{"compound": "Mg/V co-doped rocksalt AlN with 4.17% Mg and 2.08% V on the cation sites", "system": "zero pressure, one Al45Mg2VN48 SQS", "method": "r2SCAN+rVV10", "mean Bader charge of Al [e]": 2.54, "mean Bader charge of V [e]": 2.08, "mean Bader charge of Mg [e]": 1.71, "mean Bader charge of N [e]": -2.50}
{"compound": "gas-phase dissociation TiH(NHMe)3⁻ → Ti(NHMe)3⁻ + H", "method": "ωB97M-V//ωB97X-D3(BJ)", "remark": "not checked against measurements; a ground state's spin is unsure", "dissociation energy at 0 K [eV]": 3.28}